Calculated properties

1. CsBr$_{2}$F$_{11}$ in I4/mcm: DFT (r2SCAN) heat of formation -1.32 eV/atom
2. Na3Sr3SbP2 in P-62m: r²SCAN+rVV10 heat of formation -0.99 eV/atom
3. ordered Ba$_{0.5}$Ca$_{1.5}$Ni in C2/m: r²SCAN+rVV10 heat of formation -0.01 eV/atom
4. Y$_{2}$Ir$_{5}$B$_{4}$ in Fmmm: DFT (r2SCAN) heat of formation -0.83 eV/atom
5. MnIn$_{3}$O$_{6}$ in R$\bar{3}$: r²SCAN+U heat of formation -1.91 eV/atom
6. NaYTeSe in R3m: r²SCAN+rVV10 heat of formation -1.77 eV/atom
7. YAgGa$_{5}$ in P4/mmm: DFT (r2SCAN) heat of formation -0.24 eV/atom
8. Pb$_{4}$RhSb$_{3}$O$_{13}$ in R3m: DFT (r2SCAN) heat of formation -1.44 eV/atom
9. CoPtS$_{4}$ in P2/m: r²SCAN+rVV10 heat of formation -0.40 eV/atom
10. Cs$_{3}$HgCl$_{5}$ in I4/mcm: r²SCAN+rVV10 heat of formation -1.87 eV/atom
11. Ag$_{2}$As$_{3}$Se$_{6}$ in C2/m: DFT (r2SCAN) heat of formation -0.08 eV/atom
12. CaPtAl in Pbcm: DFT (r2SCAN) heat of formation -1.02 eV/atom
13. Eu$_{3}$ThAl$_{8}$ in R3m: DFT (r2SCAN) heat of formation -0.45 eV/atom
14. Ca$_{6}$SbO$_{8}$ in Fm$\bar{3}$m: DFT (r2SCAN) heat of formation -2.84 eV/atom
15. C$_{12}$H$_{14}$N$_{4}$O$_{4}$Zn in C2/c: r²SCAN+rVV10 heat of formation -0.33 eV/atom
16. ErS$_{2}$ in P2$_{1}$/c: DFT (r2SCAN) heat of formation -1.98 eV/atom
17. C$_{2}$H$_{8}$Cl$_{3}$CuN (dimethylammonium trichlorocuprate) in C2/c: r²SCAN+rVV10 heat of formation -0.47 eV/atom
18. Ca$_{4}$AsTe$_{2}$Br in P2/m: r²SCAN+rVV10 heat of formation -1.83 eV/atom
19. Y$_{3}$CSe$_{2}$ in Fddd: DFT (r2SCAN) heat of formation -1.65 eV/atom
20. Ni$_{2}$Zn in Pnma: DFT (r2SCAN) heat of formation -0.14 eV/atom
21. ordered V$_{3}$W$_{0.5}$Mo$_{1.5}$ in P2$_{1}$/m: DFT (r2SCAN) heat of formation -0.10 eV/atom
22. CaGdNi2Zn in Imm2: DFT (r2SCAN) heat of formation -0.28 eV/atom
23. BaYAuTe$_{2}$S in Cmcm: r²SCAN+rVV10 heat of formation -1.57 eV/atom
24. WCo$_{7}$ in Fm$\bar{3}$m: DFT (r2SCAN) heat of formation 0.18 eV/atom